DFT results

## rhombohedral Ga2Sr3O6 in R-3c
r2SCAN+U results
bulk modulus: 98 GPa

## rhombohedral Ni6Ca2SiC in R-3m
DFT (r2SCAN) results
bulk modulus: 138 GPa

## monoclinic Sn2Zn2Sb3P in C2
DFT (r2SCAN) results
bulk modulus: 53 GPa

## rhombohedral CaSrO2 in R-3m
DFT (r2SCAN) results
bulk modulus: 104 GPa